Simulation summary

formula	space group	method	result
YRu2Al10	Cmcm	r²SCAN	plasma frequency 2.16 eV; r.m.s. Fermi speed 3.43 ×10⁵ m/s; product of resistivity and mean free path 39.8 ×10⁻¹⁶ Ω m²; minimum unscreened plasma frequency 2.00 eV; plasma frequency along the direction where it is highest 2.25 eV; resistivity–mean free path product along the best axis 36.9 ×10⁻¹⁶ Ω m²
MgIn2GaSn2	No. 72	r²SCAN	plasma frequency 5.19 eV; r.m.s. Fermi speed 8.89 ×10⁵ m/s; product of resistivity and mean free path 17.6 ×10⁻¹⁶ Ω m²; minimum unscreened plasma frequency 3.89 eV; plasma frequency along the direction where it is highest 5.93 eV; resistivity–mean free path product along the best axis 14.1 ×10⁻¹⁶ Ω m²
L10 VPt	-	r²SCAN	plasma frequency 4.82 eV; r.m.s. Fermi speed 4.52 ×10⁵ m/s; product of resistivity and mean free path 10.2 ×10⁻¹⁶ Ω m²; minimum unscreened plasma frequency 4.52 eV; plasma frequency along the direction where it is highest 5.37 eV; resistivity–mean free path product along the best axis 9.44 ×10⁻¹⁶ Ω m²
LaSc2Pd4Al	No. 166	r²SCAN	plasma frequency 2.78 eV; r.m.s. Fermi speed 3.03 ×10⁵ m/s; product of resistivity and mean free path 21.4 ×10⁻¹⁶ Ω m²; minimum unscreened plasma frequency 2.73 eV; plasma frequency along the direction where it is highest 2.87 eV; resistivity–mean free path product along the best axis 20.7 ×10⁻¹⁶ Ω m²
pyrite-type PtSb2	Pa-3	r²SCAN	plasma frequency 0.52 eV; r.m.s. Fermi speed 2.73 ×10⁵ m/s; product of resistivity and mean free path 570 ×10⁻¹⁶ Ω m²
La6CoIr2Pd	No. 146	r²SCAN	plasma frequency 2.17 eV; r.m.s. Fermi speed 2.70 ×10⁵ m/s; product of resistivity and mean free path 30.3 ×10⁻¹⁶ Ω m²; minimum unscreened plasma frequency 2.08 eV; plasma frequency along the direction where it is highest 2.34 eV; resistivity–mean free path product along the best axis 27.0 ×10⁻¹⁶ Ω m²
La2PdSn6	No. 38	r²SCAN	plasma frequency 3.38 eV; r.m.s. Fermi speed 6.60 ×10⁵ m/s; product of resistivity and mean free path 30.7 ×10⁻¹⁶ Ω m²; minimum unscreened plasma frequency 1.74 eV; plasma frequency along the direction where it is highest 4.06 eV; resistivity–mean free path product along the best axis 21.8 ×10⁻¹⁶ Ω m²
Ti10Ga6C	No. 162	r²SCAN	plasma frequency 1.79 eV; r.m.s. Fermi speed 1.62 ×10⁵ m/s; product of resistivity and mean free path 28.5 ×10⁻¹⁶ Ω m²; minimum unscreened plasma frequency 1.59 eV; plasma frequency along the direction where it is highest 2.12 eV; resistivity–mean free path product along the best axis 19.6 ×10⁻¹⁶ Ω m²
RhPt2Zn8	No. 71	r²SCAN	plasma frequency 5.46 eV; r.m.s. Fermi speed 7.17 ×10⁵ m/s; product of resistivity and mean free path 12.7 ×10⁻¹⁶ Ω m²; minimum unscreened plasma frequency 3.63 eV; plasma frequency along the direction where it is highest 6.69 eV; resistivity–mean free path product along the best axis 9.27 ×10⁻¹⁶ Ω m²
MgHf2Pt3	No. 74	r²SCAN	plasma frequency 4.52 eV; r.m.s. Fermi speed 5.06 ×10⁵ m/s; product of resistivity and mean free path 13.3 ×10⁻¹⁶ Ω m²; minimum unscreened plasma frequency 3.77 eV; plasma frequency along the direction where it is highest 5.10 eV; resistivity–mean free path product along the best axis 10.2 ×10⁻¹⁶ Ω m²
HfNb2Al2	No. 127	r²SCAN	plasma frequency 4.07 eV; r.m.s. Fermi speed 4.49 ×10⁵ m/s; product of resistivity and mean free path 13.8 ×10⁻¹⁶ Ω m²; minimum unscreened plasma frequency 2.48 eV; plasma frequency along the direction where it is highest 6.12 eV; resistivity–mean free path product along the best axis 6.32 ×10⁻¹⁶ Ω m²
Cr4AlSiC2	No. 187	r²SCAN	plasma frequency 2.25 eV; r.m.s. Fermi speed 2.25 ×10⁵ m/s; product of resistivity and mean free path 24.1 ×10⁻¹⁶ Ω m²; minimum unscreened plasma frequency 1.08 eV; plasma frequency along the direction where it is highest 2.65 eV; resistivity–mean free path product along the best axis 17.9 ×10⁻¹⁶ Ω m²
Sr2ZnSbO6	No. 14	r²SCAN	plasma frequency 1.85 eV; r.m.s. Fermi speed 1.77 ×10⁵ m/s; product of resistivity and mean free path 27.2 ×10⁻¹⁶ Ω m²; minimum unscreened plasma frequency 1.79 eV; plasma frequency along the direction where it is highest 1.92 eV; resistivity–mean free path product along the best axis 26.4 ×10⁻¹⁶ Ω m²
Nb6InBi	No. 200	r²SCAN	plasma frequency 3.25 eV; r.m.s. Fermi speed 2.29 ×10⁵ m/s; product of resistivity and mean free path 12.0 ×10⁻¹⁶ Ω m²; degree of transport spin polarisation -9 %
La2Pt3Zn4Ga	P-4m2	r²SCAN	plasma frequency 4.39 eV; r.m.s. Fermi speed 5.43 ×10⁵ m/s; product of resistivity and mean free path 14.6 ×10⁻¹⁶ Ω m²; minimum unscreened plasma frequency 2.80 eV; plasma frequency along the direction where it is highest 5.00 eV; resistivity–mean free path product along the best axis 11.2 ×10⁻¹⁶ Ω m²
Zr3P2	No. 62	r²SCAN	plasma frequency 2.19 eV; r.m.s. Fermi speed 2.67 ×10⁵ m/s; product of resistivity and mean free path 30.8 ×10⁻¹⁶ Ω m²; minimum unscreened plasma frequency 1.78 eV; plasma frequency along the direction where it is highest 2.53 eV; resistivity–mean free path product along the best axis 26.3 ×10⁻¹⁶ Ω m²
Au5Zn4	P63/mcm	r²SCAN	plasma frequency 6.27 eV; r.m.s. Fermi speed 10.4 ×10⁵ m/s; product of resistivity and mean free path 13.9 ×10⁻¹⁶ Ω m²; minimum unscreened plasma frequency 6.25 eV; plasma frequency along the direction where it is highest 6.29 eV; resistivity–mean free path product along the best axis 13.1 ×10⁻¹⁶ Ω m²
Sc4Ir3Al16	No. 123	r²SCAN	plasma frequency 2.77 eV; r.m.s. Fermi speed 5.07 ×10⁵ m/s; product of resistivity and mean free path 35.6 ×10⁻¹⁶ Ω m²; minimum unscreened plasma frequency 1.96 eV; plasma frequency along the direction where it is highest 3.09 eV; resistivity–mean free path product along the best axis 30.3 ×10⁻¹⁶ Ω m²
K4Ce3VO8	R-3m	r²SCAN+U	plasma frequency 0.28 eV; r.m.s. Fermi speed 0.24 ×10⁵ m/s; product of resistivity and mean free path 200 ×10⁻¹⁶ Ω m²; minimum unscreened plasma frequency 0.05 eV; plasma frequency along the direction where it is highest 0.34 eV; resistivity–mean free path product along the best axis 138 ×10⁻¹⁶ Ω m²
BaMg2Ir2	No. 139	r²SCAN	plasma frequency 1.54 eV; r.m.s. Fermi speed 3.83 ×10⁵ m/s; product of resistivity and mean free path 91.5 ×10⁻¹⁶ Ω m²; minimum unscreened plasma frequency 1.04 eV; plasma frequency along the direction where it is highest 2.24 eV; resistivity–mean free path product along the best axis 44.9 ×10⁻¹⁶ Ω m²
Pd2Cu4Au5	No. 2	r²SCAN	plasma frequency 6.29 eV; r.m.s. Fermi speed 8.97 ×10⁵ m/s; product of resistivity and mean free path 11.6 ×10⁻¹⁶ Ω m²; minimum unscreened plasma frequency 5.44 eV; plasma frequency along the direction where it is highest 6.91 eV; resistivity–mean free path product along the best axis 9.84 ×10⁻¹⁶ Ω m²
Bi	No. 12	r²SCAN+rVV10	plasma frequency 8.96 eV; r.m.s. Fermi speed 14.4 ×10⁵ m/s; product of resistivity and mean free path 9.16 ×10⁻¹⁶ Ω m²; minimum unscreened plasma frequency 7.11 eV; plasma frequency along the direction where it is highest 10.10 eV; resistivity–mean free path product along the best axis 7.51 ×10⁻¹⁶ Ω m²
Sr8TlIn2	No. 12	r²SCAN	plasma frequency 1.39 eV; r.m.s. Fermi speed 3.26 ×10⁵ m/s; product of resistivity and mean free path 89.7 ×10⁻¹⁶ Ω m²; minimum unscreened plasma frequency 0.99 eV; plasma frequency along the direction where it is highest 1.68 eV; resistivity–mean free path product along the best axis 62.1 ×10⁻¹⁶ Ω m²
Ca4MgAu5	No. 123	r²SCAN	plasma frequency 6.21 eV; r.m.s. Fermi speed 7.39 ×10⁵ m/s; product of resistivity and mean free path 10.7 ×10⁻¹⁶ Ω m²; minimum unscreened plasma frequency 6.12 eV; plasma frequency along the direction where it is highest 6.26 eV; resistivity–mean free path product along the best axis 10.6 ×10⁻¹⁶ Ω m²
NiRhAl2	Pmma	r²SCAN	plasma frequency 4.90 eV; r.m.s. Fermi speed 5.28 ×10⁵ m/s; product of resistivity and mean free path 12.0 ×10⁻¹⁶ Ω m²; minimum unscreened plasma frequency 4.41 eV; plasma frequency along the direction where it is highest 5.33 eV; resistivity–mean free path product along the best axis 9.95 ×10⁻¹⁶ Ω m²
Ti2PdAl	P4/mmm	r²SCAN	plasma frequency 4.29 eV; r.m.s. Fermi speed 4.45 ×10⁵ m/s; product of resistivity and mean free path 12.5 ×10⁻¹⁶ Ω m²; minimum unscreened plasma frequency 3.44 eV; plasma frequency along the direction where it is highest 4.66 eV; resistivity–mean free path product along the best axis 10.4 ×10⁻¹⁶ Ω m²
Ti2Ge	No. 62	r²SCAN	plasma frequency 2.10 eV; r.m.s. Fermi speed 2.42 ×10⁵ m/s; product of resistivity and mean free path 28.5 ×10⁻¹⁶ Ω m²; minimum unscreened plasma frequency 1.37 eV; plasma frequency along the direction where it is highest 3.03 eV; resistivity–mean free path product along the best axis 14.2 ×10⁻¹⁶ Ω m²
SrMg2Zn2Ga2	No. 166	r²SCAN	plasma frequency 4.34 eV; r.m.s. Fermi speed 7.93 ×10⁵ m/s; product of resistivity and mean free path 21.6 ×10⁻¹⁶ Ω m²; minimum unscreened plasma frequency 3.01 eV; plasma frequency along the direction where it is highest 4.87 eV; resistivity–mean free path product along the best axis 18.1 ×10⁻¹⁶ Ω m²
Hf3Ni2Cu3	No. 189	r²SCAN	plasma frequency 3.72 eV; r.m.s. Fermi speed 3.67 ×10⁵ m/s; product of resistivity and mean free path 14.7 ×10⁻¹⁶ Ω m²; minimum unscreened plasma frequency 2.86 eV; plasma frequency along the direction where it is highest 5.00 eV; resistivity–mean free path product along the best axis 9.09 ×10⁻¹⁶ Ω m²
RaGdMn2O5	P4/mmm	r²SCAN+U	plasma frequency 2.62 eV; r.m.s. Fermi speed 6.46 ×10⁵ m/s; product of resistivity and mean free path 46.3 ×10⁻¹⁶ Ω m²; minimum unscreened plasma frequency 0.02 eV; plasma frequency along the direction where it is highest 3.20 eV; resistivity–mean free path product along the best axis 30.9 ×10⁻¹⁶ Ω m²
TiTa2Cr	No. 123	r²SCAN	plasma frequency 5.76 eV; r.m.s. Fermi speed 3.99 ×10⁵ m/s; product of resistivity and mean free path 6.25 ×10⁻¹⁶ Ω m²; minimum unscreened plasma frequency 4.17 eV; plasma frequency along the direction where it is highest 6.40 eV; resistivity–mean free path product along the best axis 4.92 ×10⁻¹⁶ Ω m²
Mg5InAl2	I4/mcm	r²SCAN	plasma frequency 5.41 eV; r.m.s. Fermi speed 8.28 ×10⁵ m/s; product of resistivity and mean free path 14.8 ×10⁻¹⁶ Ω m²; minimum unscreened plasma frequency 5.31 eV; plasma frequency along the direction where it is highest 5.60 eV; resistivity–mean free path product along the best axis 14.8 ×10⁻¹⁶ Ω m²